At the GGA-PBE level, a (1 1 0)-oriented YAgIn surface (I4mm) (4.9-Å-thick slab) shows a D(E) averaged from about 0.2 eV below to about 0.2 eV above E_F of 0.699 states/eV per atom.
At the DFT-LDA level, a sheet of TaS2 (R-3m) (1 layer) shows a D(E) averaged from about 0.2 eV below to about 0.2 eV above E_F of 0.505 states/eV per atom.